Crystal & System & Theory & Remark & Result \\
\hline
the gas-phase reaction Hf(SiCl3)(NMe2)3 → Hf(NMe2)3 + SiCl3 & - & a collision-limit estimate on CCSD(T)//PBE0-D3(BJ) & not checked against measurements & upper bound on log10(k∞/s⁻¹) at 200 °C -18.2; upper bound on log10(k∞/s⁻¹) at 300 °C -11.5; upper bound on log10(k∞/s⁻¹) at 400 °C -6.8 \\
Mo(110) (clean surface) & Pt atom (in C8H13Pt; bonded to 3 C, and to 3 Mo of the surface) of the adsorbed product of the step Pt(MeCp)Me3 → Pt(MeCp)Me2* + Me*, at a coverage of 0.89/nm² & PBEsol ΔSCF on r2SCAN+rVV10 geometries & its lab check passed, but had no case like this; its calibration, in a metal, may not carry over; the product may have lower forms; less sure for a transition metal in a compound & Pt 4f7/2 core-level binding energy (CLBE, Fermi-level reference, aligned to one measured peak) 72.02 eV \\